formula	space group	case	method	result
BaAg₂In₅	Immm	-	DFT (r2SCAN)	work of adhesion to the (001) face of MgO calculated with the r²SCAN meta-GGA 0.28 J/m²; MgO(001) interface energy σ_int from r2SCAN DFT 1.30 J/m²; r2SCAN adhesion-to-cohesion ratio on the (001) surface of MgO 0.29
hcp Y	-	partner: MgO(001), face: (0 0 1)	DFT (r2SCAN)	work of adhesion to the (001) face of MgO calculated with the r²SCAN meta-GGA 0.65 J/m²
Sr2PdSn6	Cmce	partner: MgO(001)	DFT (r2SCAN)	work of adhesion to the (001) face of MgO calculated with the r²SCAN meta-GGA 0.30 J/m²; r2SCAN adhesion-to-cohesion ratio on the (001) surface of MgO 0.20
Zr₅CuBi₃	P6₃/mcm	-	DFT (r2SCAN)	work of adhesion to the (001) face of MgO calculated with the r²SCAN meta-GGA 0.47 J/m²; MgO(001) interface energy σ_int from r2SCAN DFT 1.66 J/m²; r2SCAN adhesion-to-cohesion ratio on the (001) surface of MgO 0.23
Co3C	Pnma	partner: MgO(001), face: (1 1 0)	DFT (r2SCAN)	work of adhesion to the (001) face of MgO calculated with the r²SCAN meta-GGA 0.68 J/m²; r2SCAN adhesion-to-cohesion ratio on the (001) surface of MgO 0.16; MgO(001) interface energy σ_int from r2SCAN DFT 2.58 J/m²
CuAl2-type Mo₂B	-	-	DFT (r2SCAN)	work of adhesion to the (001) face of MgO calculated with the r²SCAN meta-GGA 0.67 J/m²; MgO(001) interface energy σ_int from r2SCAN DFT 3.62 J/m²; r2SCAN adhesion-to-cohesion ratio on the (001) surface of MgO 0.10
HfPtZn₂	Cmcm	-	DFT (r2SCAN)	work of adhesion to the (001) face of MgO calculated with the r²SCAN meta-GGA 0.36 J/m²; MgO(001) interface energy σ_int from r2SCAN DFT 1.94 J/m²; r2SCAN adhesion-to-cohesion ratio on the (001) surface of MgO 0.15
LiCu₃	I4/mmm	-	DFT (r2SCAN)	work of adhesion to the (001) face of MgO calculated with the r²SCAN meta-GGA 0.51 J/m²; r2SCAN adhesion-to-cohesion ratio on the (001) surface of MgO 0.19